DFT results

Q: What does r2SCAN+rVV10 give for the band of the Si-O stretch of O bonded to Hf and Si (mixed with the Hf-O stretch of O bonded to Hf and Si; one mode per cell) at the reacting site after the step O-Hf(C5H5)2Cl* + H2O → O-Hf(C5H5)2(OH)* + HCl (earlier: HfCp2Cl2 binds at O-H and loses Cl as HCl) on low-cristobalite SiO2(101) (single-silanol coverage: 4.9 nm⁻²) (1.6 nm² surface cell) (remark: such values missed their lab check in r2SCAN+rVV10; the product may have lower forms)?
A: The harmonic wavenumber is 1073 cm⁻¹ and the harmonic wavenumber with deuterium substituted for hydrogen is 1073 cm⁻¹.